Computed values

Crystal, Symmetry, Method, Theoretical E_gap [eV]
triclinic Y8O7(O2)5, "P-1, no. 2", HSE06, 5.29